Simulation summary

When La1 Na1 O6 Ti1 Zr1 [P2/m, monoclinic] is calculated with hybrid DFT (HSE06), the computed energy gap is 3.43 eV.

We ran HSE06@PBE on cubic CsPbF3 [Pm-3m, cubic] and found that its computed energy gap is 3.98 eV.

We ran rSCAN on PdNi2 [Immm] and found that its computed energy gap is 0.00 eV.

We ran hybrid DFT (HSE06) on a sheet of WMoO6 and found that its computed energy gap is 1.06 eV.

When Sn2OF5 [C2/m] is calculated with hybrid DFT (HSE06), the computed energy gap is 2.97 eV.

We ran DFT (r2SCAN) on Ga2 N3 Y1 [P3m1, trigonal] and found that its computed energy gap is 1.77 eV.

We ran PBE0@PBE on ordered Ge0.5Si0.5O2 [P321, trigonal] and found that its computed energy gap is 6.56 eV.

When Al2 Ga1 In3 N6 [P3m1, trigonal] is calculated with HSE06@PBE, the computed energy gap is 1.23 eV.

When ordered ZnSn0.25Ge0.25Si0.5N2 [P1, triclinic] ((001) biaxial strain, ε = -2%) is calculated with DFT (PBE), the computed energy gap is 2.09 eV.

When 4H-SiC is calculated with GW (G₀W₀@PBE), the computed energy gap is 3.07 eV. When SiC (P63mc) is measured, the band gap is 3.2 eV (4H, indirect).

When As1 Nb2 O10 Ta1 [Amm2, orthorhombic] is calculated with hybrid DFT (HSE06), the computed energy gap is 4.43 eV.

When Cs1 Nb2 O7 Sb1 [P4/mmm, tetragonal] is calculated with HSE06@PBE, the computed energy gap is 3.32 eV.

We ran DFT (PBEsol) on C3 Ta2 V1 [I4/mmm, tetragonal] ((001) biaxial strain, ε = +1.5%) and found that its computed energy gap is 0.00 eV.

We ran HSEsol on Si2N2O [Cmc21] (at 4 GPa) and found that its computed energy gap is 6.77 eV.

When Cu1 O1 Sc1 Te1 [Pmm2, orthorhombic] ((001) biaxial strain, ε = +2%) is calculated with hybrid DFT (HSE06), the computed energy gap is 0.48 eV.

When Ge1 Si11 [Cm, monoclinic] ((001) biaxial strain, ε = +1.2%) is calculated with optB88-vdW, the computed energy gap is 0.51 eV.